Calculated properties

Formula; Symmetry; System; Method; Bulk elastic modulus [GPa]
YbZnGe; P63/mmc; -; r2SCAN; 60
Ca2CuRh2Si3; Amm2, #38; -; r2SCAN; 113
LaCo2As2; I4/mmm; no spin; r2SCAN; 116
AuHfPd; P4/nmm, #129; -; r2SCAN; 176